Computed values

Calculations on an O atom (bonded to 3 Ga; 2.74 Å from the defect) at an O vacancy (charge +2; the missing O was bonded to 2 Ga and 2 Zn; nearest metals Ga at 2.0 Å, Zn at 2.4 Å, Ga at 2.8 Å, Zn at 2.9 Å and Zn at 3.3 Å) in amorphous In-Ga-Zn oxide (In:Ga:Zn = 1:4:1) with LAK on r2SCAN geometries (remark: such values missed their lab check; a learned potential made the glass) yield a quadrupole coupling C_Q of ¹⁷O of 5.98 MHz.